DFT results

Si-XII, ε_biax = -1% in the (0001) plane by PBE => relative change in the (0001) interplanar spacing 0.590 %
2H-WSe2, ε_biax = +1.2% in the (0001) plane by PBE+D3(BJ) => relative change in the (0001) interplanar spacing -0.449 %
NaLi5P2 (space group P3m1, no. 156), ε_biax = -2% in the (0001) plane by PBEsol => relative change in the (0001) interplanar spacing 1.145 %
TaWSe4 (space group P-6m2, no. 187), ε_biax = +0.5% in the (0001) plane by rev-vdW-DF2 => relative change in the (0001) interplanar spacing -0.190 %